DFT results

Task: estimate the r2SCAN meta-GGA result for lithium magnesium osmium oxide (LiMgOs2O6) in #155 (remark: doubtful: it includes the strain energy of another functional's geometry).
Answer: mixing enthalpy with respect to R-3c LiOsO3 and R-3c MgOsO3 -8.383 meV atom⁻¹